According to rev-vdW-DF2, the reaction Ru(tmm)* → Ru* + tmm* on Ru(10-11) (tmm: trimethylenemethane) (remark: this method missed its lab check; an earlier saddle may be higher) has an energy barrier for the surface reaction from the adsorbed initial state of 0.28 eV.